Computed values

Crystal  Space group  System  Functional  Remark  Result
hafnium(IV) oxide  No. 29  vacancy on the oxygen sublattice (V_O), charge +1, spin 1/2, on the O site with 3 Hf at a mean 2.10 Å, about C1 symmetry, nucleus: Hf with 7 O at 2.04 to 2.26 Å, 6.47 Å from the atom with the most spin  DD-PBE0 on HSE06 geometries  the electron may be partly the host's own  net spin on the atom (in its Voronoi cell) 0.004 electrons
surface reaction CH3C(CH)N_ads → CH3CN_ads + CH_ads over Ni(111)  -  -  optB88-vdW//rev-vdW-DF2  not checked against measurements  reaction energy (each species adsorbed separately) -0.08 eV